First-principles data

formula & space group & system & theory & linear expansion coefficient α at room temperature from uMLIP molecular dynamics [10⁻⁶/K] \\
\hline
Cu4NiO5 & Pmmn & temperature: 1200 & PET-OMat, by classical dynamics at 300 K & 6.4 \\
Cu$_2$NiO$_3$ & C2/m & temperature: 1200 & PET-OMat, by classical dynamics at 300 K & 12.8 \\
Be$_4$KN$_4$Y & I4/mcm, No. 140 & temperature: 1600 & PET-MAD, by classical dynamics at 300 K & 17.4 \\
LaB6 & Pm-3m & temperature: 3200 & PET-MAD, by classical dynamics at 300 K & 6.7 \\